Computed values

compound	symmetry	method	result
Cs3UNp2S6	C2/m	r²SCAN+rVV10	states at the Fermi level per eV per atom of its element (U 6d) 0.053; states at the Fermi level per eV per atom of its element (U 5f) 0.89; states at the Fermi level per eV per atom of its element (Np 6d) 0.078; states at the Fermi level per eV per atom of its element (Np 5f) 0.084; states at the Fermi level per eV per atom of its element (S 3p) 0.024
RbAgCmTe3	Cmcm	r²SCAN+rVV10	states at the Fermi level per eV per atom of its element (Ag 4d) 0.26; states at the Fermi level per eV per atom of its element (Cm 6d) 0.14; states at the Fermi level per eV per atom of its element (Cm 5f) 0.14; states at the Fermi level per eV per atom of its element (Te 5s) 0.005; states at the Fermi level per eV per atom of its element (Te 5p) 0.88
Ta3W6Mo	P2_1/m	DFT-r2SCAN	states at the Fermi level per eV per atom of its element (Ta 5d) 0.27; states at the Fermi level per eV per atom of its element (W 5d) 0.32; states at the Fermi level per eV per atom of its element (Mo 4d) 0.24
CaNi4As2	P4_2/mnm	DFT-r2SCAN	states at the Fermi level per eV per atom of its element (Ca 3d) 0.33; states at the Fermi level per eV per atom of its element (Ni 3d) 0.84; states at the Fermi level per eV per atom of its element (As 4s) 0.026; states at the Fermi level per eV per atom of its element (As 4p) 0.47
ScGe	I4_1/amd	DFT-r2SCAN	states at the Fermi level per eV per atom of its element (Sc 3d) 1.14; states at the Fermi level per eV per atom of its element (Ge 4s) 0.011; states at the Fermi level per eV per atom of its element (Ge 4p) 0.27
Ag3Au2Ga	Pmm2	DFT-r2SCAN	states at the Fermi level per eV per atom of its element (Ag 4d) 0.038; states at the Fermi level per eV per atom of its element (Au 5d) 0.083; states at the Fermi level per eV per atom of its element (Ga 4s) 0.12; states at the Fermi level per eV per atom of its element (Ga 4p) 0.34
Ba3Cu2Zn2As4	P-3m1	r²SCAN+rVV10	states at the Fermi level per eV per atom of its element (Ba 5d) 0.044; states at the Fermi level per eV per atom of its element (Cu 3d) 0.014; states at the Fermi level per eV per atom of its element (Zn 3d) 0.00; states at the Fermi level per eV per atom of its element (As 4s) 0.001; states at the Fermi level per eV per atom of its element (As 4p) 0.020
Pd5Zn6	Immm	DFT-r2SCAN	states at the Fermi level per eV per atom of its element (Pd 4d) 0.19; states at the Fermi level per eV per atom of its element (Zn 3d) 0.006
HfTa2Cr8Al	P3m1	DFT-r2SCAN	states at the Fermi level per eV per atom of its element (Hf 5d) 0.30; states at the Fermi level per eV per atom of its element (Ta 5d) 0.31; states at the Fermi level per eV per atom of its element (Cr 3d) 0.71; states at the Fermi level per eV per atom of its element (Al 3p) 0.098
La6SiAs2Te3	C2/m	r²SCAN+rVV10	states at the Fermi level per eV per atom of its element (Te 5p) 0.068
TaAl4	I4/m	DFT-r2SCAN	states at the Fermi level per eV per atom of its element (Ta 5d) 0.93; states at the Fermi level per eV per atom of its element (Al 3p) 0.32
TiCoRuSn	F-43m	DFT-r2SCAN	states at the Fermi level per eV per atom of its element (Ti 3d) 0.47; states at the Fermi level per eV per atom of its element (Co 3d) 0.32; states at the Fermi level per eV per atom of its element (Ru 4d) 0.37; states at the Fermi level per eV per atom of its element (Sn 5s) 0.014; states at the Fermi level per eV per atom of its element (Sn 5p) 0.19
LaNi2Bi2	P4/nmm	DFT-r2SCAN	states at the Fermi level per eV per atom of its element (La 5d) 0.44; states at the Fermi level per eV per atom of its element (La 4f) 0.095; states at the Fermi level per eV per atom of its element (Ni 3d) 0.51; states at the Fermi level per eV per atom of its element (Bi 6s) 0.026; states at the Fermi level per eV per atom of its element (Bi 6p) 0.28
TmPtIn	P-62m	DFT-r2SCAN	states at the Fermi level per eV per atom of its element (Tm 5d) 0.94; states at the Fermi level per eV per atom of its element (Pt 5d) 0.23; states at the Fermi level per eV per atom of its element (In 5s) 0.024; states at the Fermi level per eV per atom of its element (In 5p) 0.75
Rb3CdPb4	Pmmn	DFT-r2SCAN	states at the Fermi level per eV per atom of its element (Cd 4d) 0.004; states at the Fermi level per eV per atom of its element (Pb 6s) 0.031; states at the Fermi level per eV per atom of its element (Pb 6p) 0.43
monoclinic Cr5Te8	-	r²SCAN+rVV10	states at the Fermi level per eV per atom of its element (Cr 3d) 0.21; states at the Fermi level per eV per atom of its element (Te 5s) 0.011; states at the Fermi level per eV per atom of its element (Te 5p) 0.31
HfTi2Te	Pnma	DFT-r2SCAN	states at the Fermi level per eV per atom of its element (Hf 5d) 0.80; states at the Fermi level per eV per atom of its element (Ti 3d) 1.06; states at the Fermi level per eV per atom of its element (Te 5s) 0.013; states at the Fermi level per eV per atom of its element (Te 5p) 0.063
Nb5Ru6Sn	Immm	DFT-r2SCAN	states at the Fermi level per eV per atom of its element (Nb 4d) 0.92; states at the Fermi level per eV per atom of its element (Ru 4d) 0.70; states at the Fermi level per eV per atom of its element (Sn 5s) 0.066; states at the Fermi level per eV per atom of its element (Sn 5p) 0.34
EuV(PO4)2	C2/m	r²SCAN+U	states at the Fermi level per eV per atom of its element (Eu 5d) 0.014; states at the Fermi level per eV per atom of its element (Eu 4f) 4.74; states at the Fermi level per eV per atom of its element (V 3d) 2.54; states at the Fermi level per eV per atom of its element (P 3p) 0.017; states at the Fermi level per eV per atom of its element (O 2p) 0.11
ZnInGaSn	F-43m	DFT-r2SCAN	states at the Fermi level per eV per atom of its element (Sn 5p) 0.39
Ca2IrPd3Sb4	P-4m2	DFT-r2SCAN	states at the Fermi level per eV per atom of its element (Ca 3d) 0.39; states at the Fermi level per eV per atom of its element (Ir 5d) 1.26; states at the Fermi level per eV per atom of its element (Pd 4d) 0.29; states at the Fermi level per eV per atom of its element (Sb 5s) 0.065; states at the Fermi level per eV per atom of its element (Sb 5p) 0.50
CoCrSe2	Pmm2	r²SCAN+rVV10	states at the Fermi level per eV per atom of its element (Co 3d) 0.67; states at the Fermi level per eV per atom of its element (Cr 3d) 0.30; states at the Fermi level per eV per atom of its element (Se 4p) 0.062
SnN2Te2	C2/m	r²SCAN+rVV10	states at the Fermi level per eV per atom of its element (Sn 5s) 0.096; states at the Fermi level per eV per atom of its element (Sn 5p) 0.010; states at the Fermi level per eV per atom of its element (N 2p) 0.001; states at the Fermi level per eV per atom of its element (Te 5s) 0.002; states at the Fermi level per eV per atom of its element (Te 5p) 0.53
MnFeRh14	P4/mmm	DFT-r2SCAN	states at the Fermi level per eV per atom of its element (Mn 3d) 0.52; states at the Fermi level per eV per atom of its element (Fe 3d) 0.61; states at the Fermi level per eV per atom of its element (Rh 4d) 1.14